Formula, Space group, Method, ρλ along the worst axis [×10⁻¹⁶ Ω m²]
LaNiPdSb2, P4/nmm, r2SCAN, 39.8
Mg2Zn3, Cmce, r2SCAN, 25.0
Rh2InAl, P4/mmm, r2SCAN, 17.1
LaPtSi, I4_1md, r2SCAN, 28.0